Calculated properties

r²SCAN+SOC run on ordered Sn2.5Ge0.5C2 in R3m (remark: doubtful: it includes the strain energy of another functional's geometry) finished: energy of formation = 0.74 eV per atom
PET-OMat-S (machine-learned potential) run on FeCo2CSn in P4/mmm, +0.75% biaxial strain in the (001) plane finished: energy relative to the unstrained cell = 1.523 meV/atom, mean in-plane stress, positive in tension = 2.836 GPa